DFT-r2SCAN gives rhombohedral InTeS2 (R-3m, rhombohedral) a lattice constant a of 3.814 Å, a lattice constant c of 24.35 Å, a density of 4.978 g/cm³, a mean distance to the nearest neighbour of 2.626 Å and a shortest distance between two atoms of 2.624 Å.

MS-PBEl gives Hg replacing Tl (Hg_Tl) (9-fold site) in tetragonal Tl9GdTe6 (I4/m, tetragonal) (site fraction 1/18) (remark: doubtful: it includes the strain energy of another functional's geometry) a substitution energy of 0.70 eV.